Calculated properties

cubic AuGe2 (Fm-3m)
functional: DFT-PBE
density of states within about 0.2 eV of the Fermi level: 0.520 states/eV per atom
mean Fermi velocity: 8.623 10⁵ m/s

LaFeSi, (100) film, about 8 Å thick (on the ordered crystal's own axes), with Y for the outermost La
functional: DFT-PBEsol
density of states within about 0.2 eV of the Fermi level: 0.832 states/eV per atom
spin polarisation near the Fermi level: -31.40 %
largest spin moment on one atom: 1.418 μB

AuGa (Pnma), (001) surface, 6.3 Å film
functional: DFT-PBE
density of states within about 0.2 eV of the Fermi level: 0.334 states/eV per atom

CuAl, (11-20) slab, ≈10-Å-thick layer
functional: LDA+SOC
density of states within about 0.2 eV of the Fermi level: 0.294 states/eV per atom

rock-salt TiN (Fm-3m), (001) surface, 6.4 Å film
functional: DFT-PBE
density of states within about 0.2 eV of the Fermi level: 0.402 states/eV per atom

trigonal Al3Pt2 (P-3m1), (10-10) face, film thickness 11.0 Å
functional: DFT-PBEsol
remark: doubtful: the k-mesh, or the interpolation on it, may be too coarse
density of states within about 0.2 eV of the Fermi level: 0.293 states/eV per atom

monoclinic Mo3Nb2 (C2/m)
functional: DFT-PBEsol
density of states within about 0.2 eV of the Fermi level: 0.539 states/eV per atom
shear modulus (Hill average): 97.26 GPa
Young's modulus (Hill average): 257.3 GPa
Poisson's ratio (Hill average): 0.323
longitudinal speed of sound in a polycrystal: 6.162 km/s
transverse speed of sound in a polycrystal: 3.154 km/s

CaAg (Cmcm), (100) surface, 8.1 Å film
functional: DFT (LDA)
density of states within about 0.2 eV of the Fermi level: 0.530 states/eV per atom